When Fe replacing Ga, plus added H, near the interface of an amorphous SiO2 layer on amorphous InGaZnO4 (at a depth of 2.6 Å in amorphous InGaZnO4 from interface 1) is calculated with r²SCAN (remark: one site in one model; shallow levels aren't counted; includes a wider rearrangement of the stack), the stable charge state at the a-InGaZnO4 VBM is 3 e and the defect charge state with the Fermi level at the conduction band edge of amorphous InGaZnO4 is 1 e.

When V_O with added N near the a-Al2O3/a-InGaZnO4 interface (at a depth of 2.0 Å in amorphous Al2O3 from interface 1) is calculated with r²SCAN (remark: one site in one model; shallow levels aren't counted; the defect moves or rebonds away from this site; includes a wider rearrangement of the stack; a more oxidized form may be more stable), the stable charge state at the a-InGaZnO4 VBM is 5 e.